Simulation summary

Formula & Symmetry & System & Method & Remark & Result \\
\hline
TaSi2 & P6_422, hexagonal & (10-12) face, outer planes as cut: Si2/Si/TaSi/Ta at depths of 0.0/0.5/0.9/1.3 Å & RPBE//rev-vdW-DF2 & not checked against measurements & surface energy (at mid-range chemical potentials) 1.70 J/m2 \\
the gas-phase dissociation MoO2Cl2(AsH3) → MoO2Cl(AsH3) + Cl & - & - & PBE0-D3(BJ)//ωB97X-D3(BJ) & not checked against measurements & bond dissociation energy at 0 K 3.38 eV \\